Calculations on TmBi2O4Br (P4/mmm) (-0.75% biaxial strain in the (001) plane) with DFT-PBEsol yield a density of states within about 0.2 eV of the Fermi level of 0.778 states/eV per atom, a spin polarisation near the Fermi level of -100 %, a largest spin moment on one atom of 1.796 μB, an energy relative to the unstrained cell of 1.451 meV/atom and a mean in-plane stress, positive in tension of -1.790 GPa.
With DFT (r2SCAN), we obtain for LaAgSi2 (Cmcm) a density of states within about 0.2 eV of the Fermi level of 0.271 states/eV per atom.
Calculations on CsLiHgF₆ (P3m1) with hybrid DFT (HSE06) (remark: doubtful: the average over energy may be far from the value at the Fermi level itself, and can even change the other way) yield a density of states within about 0.2 eV of the Fermi level of 0.756 states/eV per atom.
With DFT-PBEsol, we obtain for CaGa3Al (I4mm) a density of states within about 0.2 eV of the Fermi level of 0.190 states/eV per atom.